We ran DFT-HSE06 on the (010) surface of Ga$_3$NAsSb (Cm) (7.6 Å thick film) (remark: doubtful: it includes the strain energy of another functional's geometry) and found that its surface energy is 0.35 J/m².